Simulation summary

HISS gives WHg<sub>2</sub>TlF<sub>6</sub> (tungsten mercury thallium fluoride) (space group Immm) a density of states within about 0.4 eV of the Fermi energy of 0.282 states/eV per atom.
DFT-PBEsol gives a neutral vacant N site (next to 4 In) in In<sub>4</sub>Al<sub>2</sub>N<sub>5</sub>As (space group Cm) (36-atom cell) a density of states within about 0.4 eV of the Fermi energy of 0.162 states/eV per atom.
WC predicts that a Sn-on-Ga substitution (next to 8 Ga and 4 Hf) in HfZrGa<sub>6</sub> intermetallic (space group P4/mmm) (1 in 24) has a density of states within about 0.4 eV of the Fermi energy of 0.445 states/eV per atom.
DFT-PBEsol predicts that La<sub>2</sub>RhSi<sub>3</sub> (lanthanum rhodium silicide) (space group P6/mmm) has a density of states within about 0.4 eV of the Fermi energy of 0.463 states/eV per atom.
PBEsol+SOC gives EuTa<sub>2</sub>O<sub>6</sub> (europium tantalum oxide) (space group P4/mmm) a density of states within about 0.4 eV of the Fermi energy of 0.776 states/eV per atom, a largest single-site spin moment (m<sub>max</sub>) of 6.426 Bohr magnetons and a largest orbital moment magnitude on any atom of 0.519 Bohr magnetons.
hybrid DFT (HSE06) gives an In-on-Au substitution in Ca<sub>4</sub>AuGa<sub>3</sub> intermetallic (space group Pmm2) (1 in 4) a density of states within about 0.4 eV of the Fermi energy of 0.492 states/eV per atom.
DFT-PBEsol gives a Zn-on-In substitution in CaInB<sub>2</sub>O<sub>6</sub> (space group R-3) (1 in 4) a density of states within about 0.4 eV of the Fermi energy of 0.517 states/eV per atom.
DFT-PBEsol gives the neutral Ag self-interstitial in MgY<sub>2</sub>Ag intermetallic (space group Fm-3m) (32-atom cell) a density of states within about 0.4 eV of the Fermi energy of 0.987 states/eV per atom.
HSE12s predicts that ZrTi<sub>2</sub>Ni<sub>9</sub> intermetallic (space group R-3m) has a density of states within about 0.4 eV of the Fermi energy of 0.199 states/eV per atom.
v2-sregTM predicts that a Sn-on-Ga substitution in B2 CoGa (space group Pm-3m) (1 in 16) has a density of states within about 0.4 eV of the Fermi energy of 0.485 states/eV per atom, a spin polarisation near the Fermi level of 35.13 %, a total magnetic moment per cell of 5.373 Bohr magnetons and a largest single-site spin moment (m<sub>max</sub>) of 0.475 Bohr magnetons.
DFT (r2SCAN) predicts that a neutral vacant Hf site in HfNiAl intermetallic (space group P-62m) (27-atom cell) has a density of states within about 0.4 eV of the Fermi energy of 0.509 states/eV per atom.
DFT (r2SCAN) gives a neutral Zr vacancy (next to 6 N) in Hf3Zr2C2N3 (space group Cm) (30-atom cell) a density of states within about 0.4 eV of the Fermi energy of 0.191 states/eV per atom.